{"formula": "LaFe₂Si", "sg": "No. 166", "xc": "GGA-PBEsol", "longitudinal speed of sound in a polycrystal [km/s]": 5.168, "transverse speed of sound in a polycrystal [km/s]": 2.668, "elastic Debye temperature [K]": 340.8}
{"formula": "BeZn₃S₄", "sg": "No. 215", "xc": "PET-OMat-S (machine-learned potential)", "longitudinal speed of sound in a polycrystal [km/s]": 5.841, "transverse speed of sound in a polycrystal [km/s]": 3.258, "elastic Debye temperature [K]": 407.3}
{"formula": "Cu4Ge2SeSTe4", "sg": "Cm", "xc": "GGA-PBEsol", "longitudinal speed of sound in a polycrystal [km/s]": 3.986, "transverse speed of sound in a polycrystal [km/s]": 1.992, "elastic Debye temperature [K]": 231.3}
{"formula": "La₂NiZnSi₂", "sg": "No. 25", "xc": "GGA-PBEsol", "remark": "doubtful: it relaxed to a cell whose proportions differ from the given one's by over 8%", "longitudinal speed of sound in a polycrystal [km/s]": 4.844, "transverse speed of sound in a polycrystal [km/s]": 2.596, "elastic Debye temperature [K]": 313.8}
{"formula": "NbPtAl", "sg": "F-43m", "xc": "GGA-PBEsol", "longitudinal speed of sound in a polycrystal [km/s]": 5.426, "transverse speed of sound in a polycrystal [km/s]": 2.847, "elastic Debye temperature [K]": 361.0}
{"formula": "ordered Mg₀.₇₅Hg₀.₂₅Se", "sg": "No. 215", "xc": "PET-MAD-S 1.6 (machine-learned potential)", "longitudinal speed of sound in a polycrystal [km/s]": 3.931, "transverse speed of sound in a polycrystal [km/s]": 1.946, "elastic Debye temperature [K]": 216.3}
{"formula": "MgZn3O2S2", "sg": "C2", "xc": "HISS", "longitudinal speed of sound in a polycrystal [km/s]": 6.107, "transverse speed of sound in a polycrystal [km/s]": 3.045, "elastic Debye temperature [K]": 408.8}
{"formula": "CaHfIrAl", "sg": "No. 216", "xc": "PET-OMat-S (machine-learned potential)", "longitudinal speed of sound in a polycrystal [km/s]": 4.237, "transverse speed of sound in a polycrystal [km/s]": 2.142, "elastic Debye temperature [K]": 271.8}
{"formula": "ordered Hf₀.₇₅Zr₀.₂₅C", "sg": "No. 221", "xc": "GGA-PBEsol", "longitudinal speed of sound in a polycrystal [km/s]": 6.639, "transverse speed of sound in a polycrystal [km/s]": 4.060, "elastic Debye temperature [K]": 577.6}
{"formula": "ordered Ta₁.₅Nb₀.₅Ni", "sg": "No. 42", "xc": "GGA-PBEsol", "longitudinal speed of sound in a polycrystal [km/s]": 4.973, "transverse speed of sound in a polycrystal [km/s]": 2.467, "elastic Debye temperature [K]": 332.6}
{"formula": "K₃La₂TbS₆", "sg": "No. 12", "xc": "GGA-PBEsol", "longitudinal speed of sound in a polycrystal [km/s]": 4.444, "transverse speed of sound in a polycrystal [km/s]": 2.565, "elastic Debye temperature [K]": 281.9}
{"formula": "Ca₆GeO₈", "sg": "No. 225", "xc": "GGA-PBEsol", "longitudinal speed of sound in a polycrystal [km/s]": 7.673, "transverse speed of sound in a polycrystal [km/s]": 4.521, "elastic Debye temperature [K]": 623.8}